Calculated properties

CaGa₄O₇ (Pmn2₁) / r2SCAN meta-GGA (remark: signs depend on the cell's orientation) / e15 coefficient -1.04 C/m2 / e24 coefficient -0.90 C/m2 / e31 coefficient -1.15 C/m2 / e32 coefficient -1.36 C/m2 / e33 coefficient 0.83 C/m2
half-Heusler TiIrSb / r2SCAN meta-GGA (remark: signs depend on the cell's orientation) / e14 coefficient -0.97 C/m2
PdPt2F9 (C2) / r²SCAN and PBEsol+U (remark: signs depend on the cell's orientation) / e34 coefficient -0.58 C/m2 / e36 coefficient -0.41 C/m2
CuGa₂AsSe₂ (Cmc2₁) / r2SCAN meta-GGA (remark: signs depend on the cell's orientation) / e15 coefficient 0.05 C/m2 / e24 coefficient 0.19 C/m2 / e31 coefficient -0.06 C/m2 / e32 coefficient -0.01 C/m2 / e33 coefficient -0.58 C/m2
BiGeF₅ (P1) / r2SCAN meta-GGA (remark: signs depend on the cell's orientation) / e21 coefficient 0.20 C/m2 / e22 coefficient 0.09 C/m2 / e23 coefficient 0.07 C/m2 / e24 coefficient 0.07 C/m2 / e25 coefficient -0.23 C/m2 / e26 coefficient -0.97 C/m2
SrCu₂(BO₃)₂ (I4̄2m) / r²SCAN and HSE06 (remark: signs depend on the cell's orientation) / e14 coefficient -0.02 C/m2 / e36 coefficient -0.03 C/m2
Ag₂InAsS₄ (P1) / r2SCAN meta-GGA (remark: signs depend on the cell's orientation) / e11 coefficient 0.93 C/m2 / e12 coefficient -0.04 C/m2 / e13 coefficient 0.28 C/m2 / e14 coefficient 0.26 C/m2 / e15 coefficient 0.48 C/m2 / e16 coefficient 0.16 C/m2
Fe₃Al₂Si₃O₁₂ (Cc) / r²SCAN+U and HSE06 (remark: signs depend on the cell's orientation) / e11 coefficient 0.12 C/m2 / e12 coefficient -0.01 C/m2 / e13 coefficient 0.10 C/m2 / e15 coefficient 0.12 C/m2 / e24 coefficient 0.00 C/m2 / e26 coefficient 0.02 C/m2
BaO3 (Aea2) / r2SCAN meta-GGA (remark: signs depend on the cell's orientation) / e15 coefficient 0.24 C/m2 / e24 coefficient 0.09 C/m2 / e31 coefficient -0.04 C/m2 / e32 coefficient 0.36 C/m2 / e33 coefficient -0.60 C/m2
Ru₂As₃P (Pm) / r2SCAN meta-GGA (remark: signs depend on the cell's orientation) / e31 coefficient -0.08 C/m2 / e32 coefficient -0.08 C/m2 / e33 coefficient 0.09 C/m2 / e35 coefficient 0.04 C/m2
BiZnO₃ (R3) / r2SCAN meta-GGA (remark: signs depend on the cell's orientation) / e11 coefficient -0.16 C/m2 / e14 coefficient 0.29 C/m2 / e15 coefficient -0.49 C/m2 / e22 coefficient 0.12 C/m2 / e31 coefficient -1.42 C/m2 / e33 coefficient -0.82 C/m2
PtGeS (Pca2₁) / r2SCAN meta-GGA (remark: signs depend on the cell's orientation) / e15 coefficient 0.20 C/m2 / e24 coefficient 0.02 C/m2 / e31 coefficient 0.29 C/m2 / e32 coefficient -0.24 C/m2 / e33 coefficient 0.00 C/m2
C₇H₁₄O₂Cl₂ (P1) / r²SCAN+rVV10 and r²SCAN (remark: signs depend on the cell's orientation) / e21 coefficient -0.07 C/m2 / e22 coefficient -0.08 C/m2 / e23 coefficient -0.04 C/m2 / e24 coefficient 0.00 C/m2 / e25 coefficient 0.00 C/m2 / e26 coefficient 0.01 C/m2
LiAlSi₂O₆·H₂O (P1) / r2SCAN meta-GGA (remark: signs depend on the cell's orientation) / e21 coefficient -0.03 C/m2 / e22 coefficient 0.01 C/m2 / e23 coefficient -0.01 C/m2 / e24 coefficient 0.06 C/m2 / e25 coefficient 0.06 C/m2 / e26 coefficient -0.03 C/m2
CdC₂H₃PO₃·H₂O (Pmn2₁) / r²SCAN+rVV10 and r²SCAN (remark: signs depend on the cell's orientation) / e15 coefficient 0.45 C/m2 / e24 coefficient 0.05 C/m2 / e31 coefficient 0.43 C/m2 / e32 coefficient 0.18 C/m2 / e33 coefficient 0.24 C/m2
KYP₄O₁₂ (P2₁) / r2SCAN meta-GGA (remark: signs depend on the cell's orientation) / e14 coefficient -0.12 C/m2 / e16 coefficient 0.06 C/m2 / e21 coefficient -0.11 C/m2 / e22 coefficient -0.35 C/m2 / e23 coefficient 0.12 C/m2 / e25 coefficient -0.21 C/m2
Mg₂ZnMoO₆ (R3) / r2SCAN meta-GGA (remark: signs depend on the cell's orientation) / e11 coefficient -0.46 C/m2 / e14 coefficient 0.53 C/m2 / e15 coefficient -0.80 C/m2 / e22 coefficient -0.13 C/m2 / e31 coefficient -1.54 C/m2 / e33 coefficient -2.81 C/m2
CuZnW₂O₈ (P1) / r²SCAN and HSE06 (remark: signs depend on the cell's orientation) / e21 coefficient -0.14 C/m2 / e22 coefficient -0.12 C/m2 / e23 coefficient -0.18 C/m2 / e24 coefficient -0.38 C/m2 / e25 coefficient -0.38 C/m2 / e26 coefficient -0.06 C/m2
ZrGeTe₄ (Cmc2₁) / r²SCAN+rVV10 and r²SCAN (remark: signs depend on the cell's orientation) / e15 coefficient 0.11 C/m2 / e24 coefficient 0.24 C/m2 / e31 coefficient -0.09 C/m2 / e32 coefficient 0.22 C/m2 / e33 coefficient 0.23 C/m2
AgCuCdSiSe4 (I-4) / r2SCAN meta-GGA (remark: signs depend on the cell's orientation) / e14 coefficient 0.21 C/m2 / e15 coefficient -0.03 C/m2 / e31 coefficient -0.02 C/m2 / e36 coefficient 0.13 C/m2
CaZr(SO₄)₃ (R3c) / r2SCAN meta-GGA (remark: signs depend on the cell's orientation) / e15 coefficient 0.02 C/m2 / e22 coefficient 0.06 C/m2 / e31 coefficient 0.07 C/m2 / e33 coefficient 0.11 C/m2
YSc(AsO4)2 (I-4m2) / r2SCAN meta-GGA (remark: signs depend on the cell's orientation) / e15 coefficient 0.27 C/m2 / e31 coefficient 0.00 C/m2
ZnGa₂Te₂S₂ (P1) / r²SCAN+rVV10 and r²SCAN (remark: signs depend on the cell's orientation) / e11 coefficient 0.08 C/m2 / e12 coefficient 0.03 C/m2 / e13 coefficient 0.04 C/m2 / e14 coefficient -0.03 C/m2 / e15 coefficient 0.03 C/m2 / e16 coefficient -0.02 C/m2
MgAl2TeSe3 (P1) / r²SCAN+rVV10 and r²SCAN (remark: signs depend on the cell's orientation) / e21 coefficient -0.02 C/m2 / e22 coefficient 0.00 C/m2 / e23 coefficient -0.01 C/m2 / e24 coefficient 0.03 C/m2 / e25 coefficient 0.15 C/m2 / e26 coefficient -0.01 C/m2